{"formula": "uncovered (111) face of aluminum", "case": "surface Al atom (bonded to 9 Al, and to Cl of the adsorbate; 0.2 Å above the adsorbate-free surface's top heavy atom) beside the adsorbed product of the step SiH2Cl* → SiH2* + Cl* (earlier: SiH2Cl2 dissociates at its bond to Cl), adsorbed at a surface density of 0.91 × 10¹⁴ per cm²", "xc": "RPBE ΔSCF on r2SCAN+rVV10 geometries", "remark": "its lab check passed, but had no case like this; the product may have lower forms", "core-level Al 2p3/2 binding energy (from the Fermi level, calibrated to one measured line) [eV]": 73.03, "core-level Al 2p3/2 binding-energy shift (relative to the substrate's own line) [eV]": 0.39}
{"formula": "bare amorphous Al2O3", "case": "surface Al atom (bonded to 5 O; 2.5 Å below the adsorbate-free surface's top heavy atom) beside reacted InMe3 (split into C2H6In (on O) and CH3 (on Al)), coverage 0.90 per nm²", "xc": "HSE06 ΔSCF on r2SCAN+rVV10 geometries", "remark": "its lab check passed, but had no case like this; one small patch, and a learned potential made the glass; its calibration, in a metal, may not carry over; other products may be lower", "core-level Al 2p3/2 binding energy (from the vacuum level of the adsorbate-free surface, calibrated to one measured line) [eV]": 80.51}
{"formula": "bare α-quartz SiO2(0001), closed by siloxane bridges", "case": "Al atom (bonded to O and 2 C, and to O of the surface) of intact adsorbed AlMe2(OiPr), adsorbed at a surface density of 0.70 × 10¹⁴ per cm²", "xc": "HSE06 ΔSCF on r2SCAN+rVV10 geometries", "remark": "its lab check passed, but had no case like this; its calibration, in a metal, may not carry over", "core-level Al 2p3/2 binding energy (from the vacuum level of the adsorbate-free surface, calibrated to one measured line) [eV]": 79.34}
{"formula": "(10-10)-oriented AlN whose outermost Al atoms each carry one NH2 and whose outermost N atoms each carry one H", "case": "Al atom (bonded to 3 Cl, and to 2 N of the surface) of intact adsorbed AlCl3, adsorbed at a surface density of 1.08 × 10¹⁴ per cm²", "xc": "PBEsol ΔSCF on r2SCAN+rVV10 geometries", "remark": "its lab check passed, but had no case like this; its calibration, in a metal, may not carry over", "core-level Al 2p3/2 binding energy (from the vacuum level of the adsorbate-free surface, calibrated to one measured line) [eV]": 78.17}